First-principles data

Compound & System & Functional & Remark & Atomic p spin population ρp (PAW sphere) [electrons] \\
\hline
m-hafnium(IV) oxide & N-on-O substitution neighboring Cu in an interstitial position (N_O–Cu_i), charge -1, spin 1/2, on the O site with 4 Hf at a mean 2.20 Å, about C1 symmetry, nucleus: O with 1 Cu at 1.97 Å and 3 Hf at 2.10 to 2.20 Å, 1.97 Å from the atom with the most spin & HSE06 & this charge is never the stable one & 0.047 \\